kotulskite (palladium monotelluride) [#194]; r²SCAN+SOC; DOS near EF (about ±0.4 eV) 0.496 states/eV per atom
GdCu₂Ge₂ [#139]; DFT-PBEsol; elastic tensor component C13 80.86 GPa; elastic tensor component C33 189.4 GPa; elastic tensor component C44 68.80 GPa; maximum site-projected spin moment 6.982 μB; Poisson's ratio (Hill) 0.265; vL (polycrystal) 4.737 km s⁻¹